Simulation summary

third transition state in the aqueous cleavage of the Si-O bond of Si(OH)F2-OH by two HF, 3 further explicit waters, etchant at 1 mol/L, its parts already together, associative path; at this point: Si-O breaks by B3LYP-D4/C-PCM → Si–O_LG distance (LG: leaving group) 2.215 Å, imaginary frequency magnitude 114 cm^-1
monoclinic zirconium oxide (P2<sub>1</sub>/c), F<sub>i</sub>-N<sub>O</sub>, charge -1, spin 1/2, on the O site with 3 Zr at a mean 2.09 Å, about C1 symmetry, nucleus: Zr with 6 O at 2.08 to 2.32 Å, 1 N at 2.12 Å and 1 F at 2.28 Å, 2.12 Å from the atom with the most spin by r2SCAN on HSE06 geometries (remark: this charge is never the stable one) → net spin within the atom's Voronoi cell 0.006 electrons